Simulation summary

crystal & case & functional & remark & ΔE‡ (from the adsorbed state) [eV] & TS energy vs. separated reactants [eV] & ΔE‡_rev [eV] & effective energy barrier (largest climb from any state to any later state on the path) [eV] \\
\hline
otherwise H-covered Si(001)-(2×1) with SB steps (nonrebonded) & reaction SiH3Cl(g) → SiH3* + Cl* (dissociative adsorption) at two neighbouring atoms of a step's edge (bare Si and bare Si), 4.73 nm² surface cell & HSE06-D3(BJ)//r²SCAN+rVV10 & r2SCAN+rVV10 missed its lab check on barriers; a spin crossing wasn't calculated & 0.25 & -0.19 & 2.34 & 0.25 \\